Simulation summary

## polar orthorhombic ZrO2 (space group 29) with a cation-site Te fraction of 6.25%, stress-free, Zr30Te2O64 SQS supercell, one configuration
r2SCAN+rVV10 results
mean Bader charge of Te: 2.48 e
mean Bader charge of Zr: 2.69 e
mean Bader charge of O: -1.34 e